Calculated properties

| compound | space group | functional | B_0 [GPa] |
|---|---|---|---|
| ZnGa2SnN4 | I-4 | r2SCAN | 174 |
| In2(CN2)3 | R-3c | r2SCAN | 82 |
| ScMn31Si8B12 | Pm | r2SCAN | 155 |
| Ac2GaN2 | Cmcm | r2SCAN | 102 |
| Ca3GeSe3S | I-4 | r2SCAN+rVV10 | 49 |
| LiV6O7 | R-3 | r2SCAN | 184 |
| TiMnFe2Ni4Sb4 | P-42m | r2SCAN | 125 |
| NiIn6Hf(BO3)8 | R-3 | r2SCAN | 173 |
| WTeSe | R3m | r2SCAN+rVV10 | 46 |
| Zr5Si4 | Pnma | r2SCAN | 138 |
| La4ZnTe3 | Pm-3m | r2SCAN+rVV10 | 57 |
| Sc3ZrO6 | P21/m | r2SCAN | 200 |
| Zn2Be5O7 | C2 | r2SCAN | 198 |
| Ti4Au4N3 | P4/mmm | r2SCAN | 155 |
| NbFe10Co18Ni4Cu2Ga13 | Pm | r2SCAN | 182 |
| MgMoTeO6 | P21212 | r2SCAN+rVV10 | 68 |
| KZr2V3O12 | R-3c | r2SCAN | 89 |
| VO[BO2F(OH)] | P212121 | r2SCAN+U+rVV10 | 64 |
| In14Ge6SeS28 | P-1 | r2SCAN | 38 |
| Sc2TaRe3 | R-3m | r2SCAN | 209 |
| NaTa2N3 | P63/mmc | r2SCAN | 189 |
| Sr7Zr(BO3)6 | R-3 | r2SCAN | 44 |
| Mn3Pd6Pb | P4/mmm | r2SCAN | 139 |
| TaGaAl2 | I-4m2 | r2SCAN | 144 |
| LiSr4SbS3 | P63/mmc | r2SCAN+rVV10 | 47 |
| Sc2ON | Fd-3m | r2SCAN | 200 |
| PbLa2Se4 | I-42d | r2SCAN+rVV10 | 64 |
| Tl6HgTcP8O16F16 | C2/m | r2SCAN+rVV10 | 21 |
| YBe2B13 | C2/m | r2SCAN+rVV10 | 195 |
| Ni6RuZn | P-6m2 | r2SCAN | 199 |
| FeNi5Ga2 | P4/mmm | r2SCAN | 194 |
| K4Li3Tl2Ga3F18 | P-3m1 | r2SCAN | 51 |